First-principles data

Formula & Symmetry & Theory & E_f [eV/atom] \\
\hline
trigonal Ti2W & P-3m1 & r2SCAN & 0.01 \\